Calculated properties

Crystal & Space group & System & Method & Minimum optical phonon frequency ω$_{min}$ at the Γ point (imaginary modes negative) [cm⁻¹] \\
\hline
Ir$_{2}$CuZn & P4mm & uniaxial [100] strain of +1.5% & HSE06 & 112.1 \\
LaRhAs & P6$_{3}$/mmc & - & HSE06 & 37.06 \\